Task: estimate the harmonic transition-state theory on r2SCAN+rVV10//rev-vdW-DF2 result for the reaction Ru(cymene)(chd)* → Ru(cyclo[C(CH(CH3)2)CHCHC(CH2)CHCH])(chd)* + H* on Ru(0001) precovered with 5.7 NH per nm² (1.59 nm² cell, chd: 1,3-cyclohexadiene, cymene: p-cymene) (remark: the same calculation in rev-vdW-DF2 missed its lab check on clean surfaces' barriers; any barrier to entering the layer is left out; may be too fast, as any rise to the separated fragments isn't counted).
Answer: log10 of the reactive uptake coefficient at 300 °C, excluding site blocking by the layer 0.0

Q: What does r2SCAN+rVV10 give for the reaction O-[C4H12NSi]* + HfI4 → O-HfI3* + [C4H12NSi]I at a full inhibitor layer of bis(dimethylamino)dimethylsilane (bound by SiMe2(NMe2)2 + H* → SiC4H12N* + C2H7N; 1.7 per nm²) on non-crystalline HfO2 with 6.7 surface OH groups per square nanometer (1.19 nm² supercell) (remark: an unconfirmed saddle; one patch of a glass that a learned potential made)?
A: The transition-state Bader charge of the reacting O atom is -1.37 e, the transition-state Bader charge of the reacting Si atom is 2.81 e, the transition-state Bader charge of the reacting Hf atom is 2.21 e and the transition-state Bader charge of the reacting I atom is -0.49 e.

Task: estimate the HSE06-D3(BJ)//r2SCAN+rVV10 result for the reaction MoO2Br2 → MoO2Br2* (in which the surface's Si-N bond parts) on amorphous Si3N4 with surface densities of 4.3 NH2 and 4.3 NH per nm² (1.16 nm² supercell) (remark: r2SCAN+rVV10 missed its lab check on barriers; its edge-sharing tetrahedra may be unusually reactive; one patch of a glass that a learned potential made; the slab has a lower form).
Answer: activation barrier relative to the adsorbed state 1.37 eV and ETS relative to the separated reactants -0.43 eV

Task: estimate the ωB97M-V//PBE0-D3(BJ) result for the gas-phase reaction MoO2(OMe)2 → MoO2(OMe) + OMe (remark: not checked against measurements).
Answer: DH_298 (bond dissociation enthalpy) 390.9 kJ/mol, Gibbs free energy of reaction at 298 K and 1 bar 337 kJ/mol, Gibbs free energy of reaction at 500 K and 1 bar 299 kJ/mol and Gibbs free energy of reaction at 700 K and 1 bar 262 kJ/mol

Q: What does LAK on r2SCAN geometries give for an O atom (bonded to 1 In, 1 Ga and 2 Zn; 2.59 Å from the defect) at an O vacancy holding two H (charge 0; as two H on metals; the missing O was bonded to 2 In, 1 Ga and 1 Zn; nearest metals In at 2.1 Å, Zn at 2.2 Å, Ga at 2.3 Å, In at 2.6 Å and Zn at 3.0 Å) in amorphous InGaZnO4 (remark: such values missed their lab check; a learned potential made the glass)?
A: The ¹⁷O quadrupolar coupling constant C_Q is -2.53 MHz.

Q: What does r2SCAN ΔSCF on r2SCAN+rVV10 geometries give for a Cl atom (in Cl2H3HfN2; bonded to Hf; one of 2 alike) of the adsorbed product of the step O-HfCl3* + N2H4 → O-HfCl2(NHNH2)* + HCl (earlier: HfCl4 binds at O-H and loses Cl as HCl) on silanol-terminated SiO2 (α-cristobalite, (101) face) with 4.9 single ≡Si–OH sites per nm² (at a coverage of 0.61/nm²) (remark: its lab check passed, but had no case like this; the product may have lower forms)?
A: The EB(Cl 2p3/2) (adsorbate-free surface E_vac = 0, calibrated to one experimental line) is 204.47 eV.

Task: estimate the HSE06 on r2SCAN geometries result for a Ga atom (bonded to 5 O; 3.80 Å from the defect) at an O vacancy holding one H (charge -1; as H on metal; the missing O was bonded to 3 Ga; nearest metals Ga at 1.5 Å, Ga at 1.7 Å, Ga at 2.2 Å, Ga at 2.9 Å and Ga at 3.4 Å) in amorphous form of Ga2O3 (remark: such values missed their lab check; a learned potential made the glass; metals trap two of the electrons, and in HSE06 such forms are almost never as stable as charge +1; includes a lasting rearrangement of the glass).
Answer: ⁷¹Ga quadrupolar coupling constant C_Q 17.3 MHz

Task: estimate the LAK on r2SCAN geometries result for an O atom (bonded to 1 In and 2 Ga at 1.84 to 2.08 Å) in amorphous ternary oxide containing indium and gallium in a mole ratio of 1 to 1 (quenched, defect-free, sample ID 1) (remark: such values missed their lab check; a learned potential made the glass).
Answer: ¹⁷O quadrupolar coupling constant C_Q 5.31 MHz

Task: estimate the RPBE-D3//r2SCAN+rVV10 result for GeH4 adsorbed on silicon (100)-(2×1) terminated with one H per dimer atom (non-dissociative adsorption, θ = 0.85 nm⁻²) (remark: not checked against measurements).
Answer: adsorption energy (negative if bound) -0.18 eV

Task: estimate the optB88-vdW//r2SCAN+rVV10 result for the reaction Mo(PhEt)2 → Mo(PhEt)* + PhEt* (Mo(PhEt)2 = bis(ethylbenzene)molybdenum) at a full inhibitor layer of pyridine (bound by pyridine → C5H4N* + ½ H2; 4.6 per nm²) on clean Mo(110) (1.54 nm² supercell) (remark: not checked against measurements; a structure isn't fully relaxed; a surface atom is drawn up, over an unknown barrier; from a constrained structure, not a true saddle).
Answer: ETS relative to the separated reactants 5.94 eV, activation barrier relative to the adsorbed state 6.92 eV and transition-state energy difference between the inhibited and uninhibited surfaces (inhibited − uninhibited, each at its best site) 8.87 eV

Task: estimate the r2SCAN meta-GGA result for F on O's site next to a vacancy of O in θ-Al2O3 (space group C2/m) (in its lowest form at each charge) (remark: the supercell may bias an open shell's anisotropy; not checked against measurements).
Answer: lowest eigenvalue of the elastic dipole tensor in charge state 0 (positive for lattice expansion) -4.8 eV, median of the three elastic dipole tensor eigenvalues for the defect with charge 0 (positive when the crystal tends to expand) 3.1 eV and largest principal value of the elastic dipole tensor in charge state 0 (positive for lattice expansion) 6.3 eV

Task: estimate the ωB97X-D3(BJ) result for gaseous GaH3(AsH3)⁻ (doublet, in loosely held pieces, anion of: (arsine)trihydridogallium).
Answer: shortest gallium–hydrogen distance 1.611 Å and r(Ga-As) 3.771 Å

Q: What does binary-encounter-Bethe (BEB) theory on Hartree-Fock orbitals with an ωB97M-V threshold give for gaseous Hf(NMe2)4 (name: tetrakis(dimethylamido)hafnium (TDMAH)) (remark: not checked against measurements; Hartree-Fock's electronic state may differ from DFT's)?
A: The total electron impact ionisation cross-section at 8 eV is 0.178 Å², the total electron impact ionisation cross-section at 10 eV is 1.24 Å², the total electron impact ionisation cross-section at 12 eV is 2.61 Å², the total electron impact ionisation cross-section at 15 eV is 5.56 Å², the total electron impact ionisation cross-section at 20 eV is 12.9 Å² and the total electron impact ionisation cross-section at 30 eV is 24.0 Å².

Q: What does TASK give for an O vacancy–NH complex near the amorphous SiO2/amorphous InGaZnO4 interface (model 2) (in the amorphous SiO2, 1.7 Å away from interface 1) (remark: one site in one model; one charge is only metastable; the same calculation in HSE06 missed its lab check)?
A: The (+2/+1) charge transition level above the a-InGaZnO4 VBM is -0.16 eV, the (+2/0) charge transition level above the a-InGaZnO4 VBM is -0.33 eV and the (+1/0) charge transition level above the a-InGaZnO4 VBM is -0.49 eV.

Q: What does r2SCAN+rVV10 give for a slab model of the monoclinic Hf0.5Zr0.5O2 (001) surface (P21/c, free-standing, 6 cation layers) (27 Å² in-plane cell with alternate Hf and Zr layers, 1 O removed and 1 NH substituted at each of the two surfaces) (remark: not checked against measurements; sensitive to the arrangement of H)?
A: The average bond length of NH bonded to 2 cations on the surface with the higher vacuum level is 2.12 Å, the average Bader charge of NH bonded to 2 cations on the surface with the higher vacuum level is -1.17 e, the average bond length of 2-fold coordinated O at the surface with the higher vacuum level is 2.03 Å, the avg. O Bader charge (bound to 2 cations, higher-E_vac face) is -1.29 e, the average bond length of 3-fold coordinated O at the surface with the higher vacuum level is 2.05 Å and the avg. O Bader charge (bound to 3 cations, higher-E_vac face) is -1.29 e.

Task: estimate the r2SCAN + T-matrix and Boltzmann transport result for Zn on Zr's site in monoclinic ZrO2 (space group P21/c) (charge -2, no free-carrier scattering, 1e20 defects/cm³, averaged over directions) (remark: this method missed its lab check on dopants that give free carriers; the defect's scattering is probably a little low; the host's anharmonic force constants fit less well than usual).
Answer: lattice thermal conductivity reduction at 300 K 21 % and increase in thermal resistivity at 300 K 24 m K/kW